Calculated properties

1. gas-phase reaction e + ReOF5 → ReOF4 + F⁺ + 2e: CCSD(T)//ωB97X-D3(BJ) (remark: not checked against measurements; some of this molecule's thresholds have a large triples correction) 0 K thermochemical threshold energy 20.09 eV